First-principles data

* Na₃Ag₃Sb₂ (R3̄m): HSE06 enthalpy of formation -0.32 eV/atom
* TiNb2Si3Ge3 (C2): r2SCAN lattice parameter a 4.853 angstrom, unit-cell parameter b 8.433 angstrom, c-axis length 6.680 angstrom, ρ_calc 6.509 g cm⁻³, average distance from each atom to its closest neighbor 2.612 angstrom, angle between the a and c axes of the conventional cell 90.14 degrees